Calculated properties

| Compound | Space group | Functional | ⟨dNN⟩ (Lu site, 8-fold coordination) [Å] |
|---|---|---|---|
| LuTaO₄ (lutetium orthotantalate) | #14 | DFT (PBE) | 2.433 |
| Lu₂TaNbO₈ (lutetium tantalum niobium oxide) | #5 | DFT (PBE) | 2.345 |